At the DFT-LDA level, neutral antisite Ti on the Hf sublattice (Ti_Hf) in RhTi3Hf2 [R-3m, #166] (supercell size: 24 atoms) shows a density of states within about 0.4 eV of the Fermi level of 1.252 states/eV per atom.